Calculated properties

AuGeTe4 (C2/m) by r2SCAN+rVV10 -> ρλ figure of merit along the worst transport axis 19.1 ×10⁻¹⁶ Ω m²
C₁₁H₉ClN₄O₄ (P1̄) by r2SCAN+rVV10 -> V/N 10 A^3/atom